Simulation summary

- β-Si3N4(0001) with 6.0 NH2 and 6.0 NH per nm², etch step (*N)2(*NH)SiCl + HF(g) + H2O(g) → (*N)2SiClF···*NH2 + H2O(g) (HF adding across the Si-N back bond (to *NH), with H2O as the proton's relay), 1.50 nm² cell: r²SCAN+rVV10 (remark: not checked against measurements) total adsorption energy of the two co-adsorbed reactants (negative for exothermic adsorption) -1.47 eV, reaction energy E_rxn (separated reactants to separated products, best of the sites sampled) 0.12 eV, ΔE_rxn from isolated reactants to adsorbed products (before desorption) -0.03 eV